Q: What does MACE-MPA-0 (machine-learned potential) give for Rb3NaCuI5 [No. 44]?
A: The highest Gamma-point phonon wavenumber of the calculated cell is 197.8 cm⁻¹.